3C-SiC (F-43m) with S on 3.12% of the C sites (1.5×10²¹ cm⁻³), periodic array of neutral dopants, at the undoped r2SCAN lattice
functional: r²SCAN
remark: not checked against measurements
average linear lattice strain if the cell were allowed to relax: 0.468 %
doping-induced linear strain coefficient β (ε = βN): 3.09 Å3
calculated shift in band-gap energy when only the dopants' lattice strain is included: 0.009 eV